First-principles data

Q: What does transition-state theory on HSE06-D3(BJ)//r2SCAN+rVV10 give for the reaction Hf-N-H* + Si2Cl6 → Hf-N-Si(SiCl3)Cl2* + HCl (next cycle's ligand exchange; following N-H* + HfCl4 → N-HfCl3* + HCl and then N-HfCl3* + NH3 → N-HfCl2(NH2)* + HCl and then N-HfCl2(NH2)* + NH3 → N-HfCl(NH2)2* + HCl and then N-HfCl(NH2)2* + NH3 → N-Hf(NH2)3* + HCl; the grafted Hf is bonded to one N and two NH2 of the surface; SiCl3 = trichlorosilyl) on beta-Si3N4 (0001) surface, 6.0 NH2/nm² + 6.0 NH/nm² (slab model with a 1.50 nm² lateral cell) (remark: r2SCAN+rVV10 missed its lab check on barriers; a higher saddle may lie on the way; a lower path may exist; the products lie above the transition state)?
A: The log10[k(100 °C)/s⁻¹], starting from the adsorbed state is 5.9, the log10[k(200 °C)/s⁻¹], starting from the adsorbed state is 7.3, the log10[k(300 °C)/s⁻¹], starting from the adsorbed state is 8.2 and the log10[k(400 °C)/s⁻¹], starting from the adsorbed state is 8.9.

Task: estimate the LAK on r2SCAN geometries result for an In atom (bonded to 5 O; 3.44 Å from the defect) at interstitial H (charge -1; as H on metal; nearest metals In at 1.7 Å, Zn at 2.3 Å, Ga at 3.0 Å, In at 3.4 Å and In at 3.4 Å) in amorphous In-Ga-Zn oxide (In:Ga:Zn = 2:1:1) (remark: such values missed their lab check, which had only other elements; a learned potential made the glass; usually not the lowest form at this charge).
Answer: C_Q (e²qQ/h) of ¹¹⁵In 181 MHz

Task: estimate the r²SCAN result for Co at the hcp Ru Σ7(0001) twist boundary (0.75 solute atoms/nm²) (remark: this method missed its lab check).
Answer: lowest segregation energy E_seg,min with respect to the most stable solute site in bulk Ru (negative if bound) -0.33 eV

Q: What does harmonic transition-state theory on rev-vdW-DF2 give for the elementary step Ir(CH3NC(CH3)NCH2)(CO)2* → Ir(CO)2* + CH3NC(CH3)NCH2* over the Ir(111) slab (remark: this method missed its lab check on barriers)?
A: The log10 of the rate constant of the forward reaction in s⁻¹ at 200 °C is 9.3, the log10 of the rate constant of the forward reaction in s⁻¹ at 300 °C is 9.9, the log10 of the rate constant of the forward reaction in s⁻¹ at 400 °C is 10.2 and the base-10 logarithm of the per-site reverse rate constant in s⁻¹ at 300 °C and unit coverages is 7.4.

Q: What does LC-ωPBE-D3(BJ)/SMD//B3LYP-D4 give for Ge-Ge bond cleavage by HCl in the germanium cluster model Ge(GeH3)(OH)2-GeH3 in water (extra explicit H2O: 3, etchant: 1 mol/L, preassociated, pathway: direct, no adduct) (remark: this method missed its lab check; ωB97M-V's barriers for Ge and SiGe are far above those from measured etch rates)?
A: The largest free energy barrier at 25 °C measured from the reactants or any preceding on- or off-pathway minimum is 141.3 kJ mol⁻¹ and the base-10 logarithm of the per-bond Eyring rate in s⁻¹ at 25 °C and a pre-associated etchant concentration of 1 mol L⁻¹ is -12.0.

Q: What does PBE0-D3(BJ) on r2SCAN+rVV10 geometries give for the reaction P=O + HF → P(F)-OH of one molecule with one P=O bond in PSG with a 1:8 P:Si atomic ratio (modeled as Si32P4O74) (at the bond site of the lowest-energy saddle point identified) (remark: barely checked against measurements; the glass is a bond-switching model; probably about 0.2 eV too low, to judge by coupled cluster on molecules)?
A: The activation energy relative to the molecule's lowest-energy state next to the bond is 0.64 eV.

Q: What does r²SCAN give for an O atom (bonded to 1 In, 1 Ga and 2 Zn; 3.95 Å from the defect) at an O vacancy holding one H (charge -1; as H on metal; the missing O was bonded to 1 In, 1 Ga and 1 Zn; nearest metals Ga at 1.7 Å, In at 2.1 Å, Zn at 2.5 Å, Ga at 2.9 Å and Ga at 3.1 Å) in a-InGaZnO (In:Ga:Zn = 1:2:1) (remark: such values missed their lab check; a learned potential made the glass; it may ionize in a larger cell; metals trap two of the electrons, and in HSE06 such forms are almost never as stable as charge +1)?
A: The C_Q (e²qQ/h) of ¹⁷O is -1.94 MHz and the quadrupolar asymmetry is 0.58.

Q: What does r2SCAN+rVV10 give for an O atom (in C5O5W; bonded to C, and to Mo of the surface) of reacted W(CO)6 (split into C5O5W (on Mo and O) and CO (on Mo)) on (110) surface of molybdenum with a 2×1 superstructure of oxygen in threefold hollows at half-monolayer coverage (adsorbed at a surface density of 0.89 × 10¹⁴ per cm²) (remark: other products may be lower)?
A: The bond distance R(O–C) is 1.17 Å, the d(O–Mo_surf) is 2.56 Å and the vertical distance above the highest heavy atom of the adsorbate-free surface is 1.3 Å.

Task: estimate the DD-PBE0 on HSE06 geometries result for P on Ga's site in zinc-blende GaAs (space group F-43m) (charge +1, spin 1/2, about C3v symmetry).
Answer: net unpaired spin on all arsenic atoms combined 0.70 electrons, net unpaired spin on all gallium atoms combined 0.20 electrons and net unpaired spin on all phosphorus atoms combined 0.10 electrons

Task: estimate the HSE06 on r2SCAN geometries result for an O atom (bonded to 1 In, 2 Ga and 1 Zn; 2.83 Å from the defect) at an O vacancy holding one H (charge -1; as H on metal; the missing O was bonded to 2 In, 1 Ga and 1 Zn; nearest metals In at 1.9 Å, Ga at 1.9 Å, Zn at 2.0 Å, In at 2.7 Å and Ga at 3.6 Å) in a-InGaZnO4 model prepared by cooling at 270 K/ps (remark: such values missed their lab check; a learned potential made the glass; it may ionize in a larger cell; metals trap two of the electrons, and in HSE06 such forms are almost never as stable as charge +1).
Answer: C_Q (e²qQ/h) of ¹⁷O 2.06 MHz

Task: estimate the LAK ΔSCF on r2SCAN geometries result for the O atom (of those within 4 Å) whose 1s level changes most at interstitial H (charge -1) in amorphous In-Ga-O with In:Ga = 1:5 (remark: not checked against measurements; a learned potential made the glass; without the cell's charged background, about 0.2 eV higher per unit of positive charge; some sites include a lasting rearrangement of the glass; most sites probably have a lower form).
Answer: mean O 1s core-level binding-energy shift over 8 sites (relative to the O mean in the defect-free film) -0.50 eV, lowest of 8 site-resolved oxygen 1s binding-energy shifts, with the oxygen mean in the defect-free film taken as zero -1.23 eV, O 1s chemical shift with respect to the average O 1s binding energy in the defect-free film, highest of 8 sites -0.08 eV, mean shift in O 1s core-electron binding energy (ΔCEBE) across the 4 sites whose first coordination shell is 3 Ga, measured from the O average in the defect-free film -0.40 eV and O 1s core-level binding energy shift relative to the O average in the defect-free film, averaged over the 3 sites bonded to 1 In and 2 Ga -0.66 eV

Q: What does binary-encounter-Bethe (BEB) theory on Hartree-Fock orbitals with an ωB97M-V threshold give for gaseous IrBr(CO) (name: bromo(carbonyl)iridium) (remark: not checked against measurements; Hartree-Fock's electronic state may differ from DFT's)?
A: The total electron-impact ionization cross section Q_ion(10 eV) is 0.105 Å², the total electron-impact ionization cross section Q_ion(12 eV) is 0.771 Å², the total electron-impact ionization cross section Q_ion(15 eV) is 2.43 Å², the total electron-impact ionization cross section Q_ion(20 eV) is 5.03 Å², the total electron-impact ionization cross section Q_ion(30 eV) is 8.63 Å² and the total electron-impact ionization cross section Q_ion(50 eV) is 11.4 Å².